First-principles data

According to DFT-r2SCAN, Mo₃CrGa₂C₂ (#156) has a mean spins with what they induce (Cr) of 2.4 μB. According to DFT-r2SCAN, La₂RhIrSn₄ (#38) has a states at the Fermi level per eV per atom of its element (La 5d) of 0.54, a states at the Fermi level per eV per atom of its element (La 4f) of 0.086, a states at the Fermi level per eV per atom of its element (Rh 4d) of 0.40, a states at the Fermi level per eV per atom of its element (Ir 5d) of 0.43, a states at the Fermi level per eV per atom of its element (Sn 5s) of 0.041 and a states at the Fermi level per eV per atom of its element (Sn 5p) of 0.26.